First-principles data

Calculations on Sr2PdAl (space group R3m) with r²SCAN yield a V/N of 34.6 A^3/atom.

Calculations on Th2NAsO (space group P3m1) with SCAN+rVV10 yield a V/N of 19.7 A^3/atom.

Calculations on K4GaBr5 (space group I4) with PET-OMat-S (machine-learned potential) yield a V/N of 36.8 A^3/atom.

Calculations on ordered Ge0.25Si0.75 (space group P3m1) (under 2 GPa) with PET-MAD-S 1.6 (machine-learned potential) yield a V/N of 20.3 A^3/atom.

With PET-MAD-S 1.6 (machine-learned potential), we obtain for magnesium indium selenide (space group I-42m) (+1.6% (110) biaxial strain) a V/N of 29.4 A^3/atom.

With r²SCAN, we obtain for Zn3Al (space group Pm-3m) a V/N of 14.9 A^3/atom.

With GGA-PBEsol, we obtain for CaAuZn2Ge (space group I4mm) a V/N of 18.9 A^3/atom.

Calculations on carbon subsulfide (space group Cmce) (under 2 GPa) with optPBE-vdW yield a V/N of 18.7 A^3/atom.